First-principles data

* the reaction SiBrCl2* → SiCl2* + Br* on Si-terminated C54-TiSi2(111): harmonic transition-state theory on RPBE//rev-vdW-DF2 log10 of the forward rate constant in s⁻¹ at 200 °C 12.0, log10 of the forward rate constant in s⁻¹ at 300 °C 12.1, log10 of the forward rate constant in s⁻¹ at 400 °C 12.1, common logarithm of the rate constant of the back reaction in s⁻¹ per site, at 300 °C and unit coverages 11.3